TiCu3Ag5 (Imm2, #44) / HSE06 (remark: doubtful: it includes the strain energy of another functional's geometry) / ΔE_f: 0.13 eV per atom
ZrMo2SiC4 (P3m1, #156) / PET-OMat-S (machine-learned potential) / ΔE_f: 0.09 eV per atom
HfZr5Ru4 (P4/mmm, #123) / optB88-vdW (remark: doubtful: it includes the strain energy of another functional's geometry) / ΔE_f: -0.56 eV per atom
Ti3Ge (Cmcm, #63) / MACE-MPA-0 (machine-learned potential) / ΔE_f: -0.44 eV per atom